Computed values

| crystal | space group | system | theory | remark | result | measured |
|---|---|---|---|---|---|---|
| (110) zincblende SiC surface | - | 7.7 Å film, hydrogen-capped | HSE06@PBE | - | CBM depth below vacuum 2.68 eV | - |
| (110) zincblende Si₀.₅Ge₀.₅ surface | - | 7.8 Å film, hydrogen-capped | r²SCAN | - | IP 4.74 eV | - |
| TiNbO4 | Cmmm | (010) surface, 10.2 Å film | vdW-DF-C09 | - | workfunction 4.22 eV | - |
| CdGePAs | R3m | - | GGA-PBEsol | - | V/N 24.2 A^3/atom | - |
| LaZn₃Si₂ | P6/mmm | point defect V_La×, 36-atom cell | GGA-PBE | - | D(E) averaged from about 0.4 eV below to about 0.4 eV above EF 0.374 states/eV per atom | - |
| ordered Sn₀.₀₆₂₅Si₀.₄₃₇₅Ge₀.₅ | I-4m2 | point defect Ge_Si× (site 1 of 2), 32-atom cell | HSEsol | - | computed widest gap in the density of states around EF 0.882 eV; computed highest occupied to lowest unoccupied eigenvalue gap 0.882 eV | - |
| BiTeI | P3m1 | 2D sheet, 3 layers | PBE+D4 | - | computed band gap 0.87 eV | bulk BiTeI (P3m1): optical gap = 0.46 eV (light polarised E parallel to c, possibly direct transition) |
| AgP₂BiSe₆ | - | 2D sheet | r²SCAN | doubtful | IP 6.02 eV | - |